Computed values

formula; space group; theory; remark; position of the strongest Raman peak above 50 cm⁻¹ (HSE06) [cm^-1]
InSbSeS₂; P3m1, No. 156; HSE06+D3; with a line 96% as strong at 53 cm⁻¹; 297
NaBaH₃; Pnma, No. 62; HSE; with a line 66% as strong at 59 cm⁻¹; 542